Computed values

r2SCAN predicts that Zn4NiLa (P-6m2) has a magnetic moment per atom of 0.00 μB/atom.